First-principles data

Ag3Br [I4/mmm] by rev-vdW-DF2 -> atomic volume 21.8 Å3/atom
Ti3SnPo4O16 [C2] by r²SCANh (remark: with spin-orbit coupling) -> energy above the convex hull of competing phases 50 meV atom⁻¹